CdHgTe$_2$, thin (11-20)-oriented layer, about 9 Å thick ({110} on the underlying cubic axes), with Se for the outermost Te | DFT (PBE) | ionization energy: 5.30 eV
RuNiSi$_4$ (101) [P4/mmm], 15.9 Å film | DFT (LDA) | WF: 5.19 eV
Ga$_4$SnSiO$_{10}$ [Amm2], neutral O vacancy (V$_{\mathrm{O}}$) (site 4 of 6), 48-atom cell | HSE06@PBE | calculated largest energy gap near the Fermi level: 2.504 eV | calculated electronic gap between occupied and empty levels: 2.504 eV
Cr2O3 [R-3c], Cl substituting for O, 1 in 24 | DFT (PBEsol) | a: 4.882 Å | c-axis lattice parameter: 13.89 Å | ⟨d$_{NN}$⟩ (dopant site, 4-fold coordination): 2.207 Å | volumetric strain based on volume per atom: 2.697 %
Ga$_5$P$_2$As$_3$ [Imm2] | DFT (PBEsol) (remark: doubtful) | static ε$_r$: 14.6
Li$_2$AlInW$_4$O$_{16}$ [C2] | DFT (PBE) | electron effective mass m*: 2.47 m_0
WMoSi$_4$ (100) [C2/m], 15.6 Å film | DFT (PBE) | WF: 4.59 eV
ZnSnAsP (010) [Cc], 4.1 Å film | r2SCAN+rVV10 | EA: 4.23 eV
TiSn$_2$Se$_6$ [C2/m], atomically thin sheet, 1 layer | PBE+D3(BJ) | E$_f$: -0.46 eV/atom
ZrBr3 [P63/mcm], neutral Br vacancy, 24-atom cell | DFT (r2SCAN) (remark: doubtful) | density of electronic states g(E) within roughly 0.4 eV on either side of the Fermi level: 0.345 states/eV per atom
NiCuZn$_2$ [Pmmm] | DFT (r2SCAN) (remark: doubtful: it includes the strain energy of another functional's geometry) | E$_f$: -0.17 eV/atom
In$_2$GaS$_4$ [P3m1] | MACE-MPA-0 (machine-learned potential) (remark: doubtful: it includes the strain energy of another functional's geometry) | E$_f$: -0.52 eV/atom